DFT results

r2SCAN+rVV10 shifted to the HSE06 gap gives RbAgZnSe2 in No. 67 a calculated energy difference ΔE (absorption onset minus band gap) of 0.66 eV, a direct absorption onset at α = 10 μm⁻¹ of 3.44 eV, a 589 nm absorption coefficient due to k-conserving transitions of 0.00 per μm and an ideal solar cell efficiency for a 0.5 μm thick absorber with direct absorption only of 3.3 %.

r2SCAN+rVV10 shifted to the HSE06 gap gives Na3Y2ScTe6 in No. 12 a calculated energy difference ΔE (absorption onset minus band gap) of 0.73 eV, a direct absorption onset at α = 10 μm⁻¹ of 2.57 eV, a 589 nm absorption coefficient due to k-conserving transitions of 0.00 per μm and an ideal solar cell efficiency for a 0.5 μm thick absorber with direct absorption only of 9.2 %.

r2SCAN+rVV10 shifted to the HSE06 gap predicts that K2NbBr2Cl4 in C2/m has a calculated energy difference ΔE (absorption onset minus band gap) of 0.37 eV, a direct absorption onset at α = 10 μm⁻¹ of 1.77 eV, a 589 nm absorption coefficient due to k-conserving transitions of 0.20 per μm and an ideal solar cell efficiency for a 0.5 μm thick absorber with direct absorption only of 10.2 %.

r2SCAN shifted to the HSE06 gap predicts that K2TlLaO4 in P2/m has a calculated energy difference ΔE (absorption onset minus band gap) of 0.35 eV, a direct absorption onset at α = 10 μm⁻¹ of 3.67 eV, a 589 nm absorption coefficient due to k-conserving transitions of 0.00 per μm and an ideal solar cell efficiency for a 0.5 μm thick absorber with direct absorption only of 7.8 %.

r2SCAN shifted to the HSE06 gap predicts that copper germanium selenide (Cu2GeSe3) in No. 36 has a calculated energy difference ΔE (absorption onset minus band gap) of 0.03 eV, a direct absorption onset at α = 10 μm⁻¹ of 1.51 eV, a 589 nm absorption coefficient due to k-conserving transitions of 19 per μm and an ideal solar cell efficiency for a 0.5 μm thick absorber with direct absorption only of 24.6 %.

r2SCAN+U shifted to the HSE06 gap predicts that TiW(PO4)3 in No. 161 has a calculated energy difference ΔE (absorption onset minus band gap) of 0.32 eV, a direct absorption onset at α = 10 μm⁻¹ of 3.65 eV, a 589 nm absorption coefficient due to k-conserving transitions of 2.0 per μm and an ideal solar cell efficiency for a 0.5 μm thick absorber with direct absorption only of 14.9 %.

r2SCAN+U shifted to the HSE06 gap gives Sr2NiPdO5 in No. 36 a calculated energy difference ΔE (absorption onset minus band gap) of 0.46 eV, a direct absorption onset at α = 10 μm⁻¹ of 2.96 eV, a 589 nm absorption coefficient due to k-conserving transitions of 1.1 per μm and an ideal solar cell efficiency for a 0.5 μm thick absorber with direct absorption only of 17.6 %.

r2SCAN+U shifted to the HSE06 gap gives Ra3Nb2VO9 in No. 164 a calculated energy difference ΔE (absorption onset minus band gap) of 0.34 eV, a direct absorption onset at α = 10 μm⁻¹ of 2.21 eV, a 589 nm absorption coefficient due to k-conserving transitions of 1.6 per μm and an ideal solar cell efficiency for a 0.5 μm thick absorber with direct absorption only of 17.4 %.

r2SCAN+rVV10 shifted to the HSE06 gap gives Ba2MgIn2P4 in No. 12 a calculated energy difference ΔE (absorption onset minus band gap) of 0.73 eV, a direct absorption onset at α = 10 μm⁻¹ of 2.53 eV, a 589 nm absorption coefficient due to k-conserving transitions of 8.0 per μm and an ideal solar cell efficiency for a 0.5 μm thick absorber with direct absorption only of 14.7 %.

r2SCAN+U shifted to the HSE06 gap gives alpha-Mn2V2O7 in P-1 a calculated energy difference ΔE (absorption onset minus band gap) of 0.06 eV, a direct absorption onset at α = 10 μm⁻¹ of 2.46 eV, a 589 nm absorption coefficient due to k-conserving transitions of 0.00 per μm and an ideal solar cell efficiency for a 0.5 μm thick absorber with direct absorption only of 17.1 %.

r2SCAN+rVV10 shifted to the HSE06 gap gives Rb2CeSnSe4 in P2/m a calculated energy difference ΔE (absorption onset minus band gap) of 0.14 eV, a direct absorption onset at α = 10 μm⁻¹ of 1.32 eV, a 589 nm absorption coefficient due to k-conserving transitions of 2.0 per μm and an ideal solar cell efficiency for a 0.5 μm thick absorber with direct absorption only of 23.6 %.

r2SCAN+rVV10 shifted to the HSE06 gap gives BiInTe3 in No. 11 a calculated energy difference ΔE (absorption onset minus band gap) of 0.43 eV, a direct absorption onset at α = 10 μm⁻¹ of 1.75 eV, a 589 nm absorption coefficient due to k-conserving transitions of 24 per μm and an ideal solar cell efficiency for a 0.5 μm thick absorber with direct absorption only of 17.3 %.

r2SCAN shifted to the HSE06 gap gives Ba8Bi4O17 in No. 8 a calculated energy difference ΔE (absorption onset minus band gap) of 0.01 eV, a direct absorption onset at α = 10 μm⁻¹ of 2.40 eV, a 589 nm absorption coefficient due to k-conserving transitions of 6.5 per μm and an ideal solar cell efficiency for a 0.5 μm thick absorber with direct absorption only of 22.9 %.

r2SCAN+rVV10 shifted to the HSE06 gap gives C24H16FeN10Se2 in P-1 a calculated energy difference ΔE (absorption onset minus band gap) of 0.08 eV, a direct absorption onset at α = 10 μm⁻¹ of 2.80 eV, a 589 nm absorption coefficient due to k-conserving transitions of 0.00 per μm and an ideal solar cell efficiency for a 0.5 μm thick absorber with direct absorption only of 11.4 %.

r2SCAN+rVV10 shifted to the HSE06 gap gives RbLiTlBi in R3m a calculated energy difference ΔE (absorption onset minus band gap) of 0.68 eV, a direct absorption onset at α = 10 μm⁻¹ of 1.25 eV, a 589 nm absorption coefficient due to k-conserving transitions of 36 per μm and an ideal solar cell efficiency for a 0.5 μm thick absorber with direct absorption only of 7.7 %.

r2SCAN shifted to the HSE06 gap predicts that Na6ZnSn2 in No. 12 has a calculated energy difference ΔE (absorption onset minus band gap) of 0.56 eV, a direct absorption onset at α = 10 μm⁻¹ of 1.16 eV, a 589 nm absorption coefficient due to k-conserving transitions of 60 per μm and an ideal solar cell efficiency for a 0.5 μm thick absorber with direct absorption only of 0.7 %.